First-principles data

dichloroquinacridone (C20H10Cl2N2O2) (P-1) by r2SCAN+rVV10 => Bader volume averaged over C sites 9.2 Å^3, Bader volume averaged over H sites 5.4 Å^3, Bader volume averaged over O sites 16.4 Å^3, Bader volume averaged over N sites 12.7 Å^3, Bader volume averaged over Cl sites 31.1 Å^3
Ga-1212 (Sr2PrCu2GaO7) by r2SCAN+U => Bader volume averaged over Sr sites 16.5 Å^3, Bader volume averaged over Pr sites 16.0 Å^3, Bader volume averaged over Cu sites 10.0 Å^3, Bader volume averaged over Ga sites 9.6 Å^3, Bader volume averaged over O sites 13.7 Å^3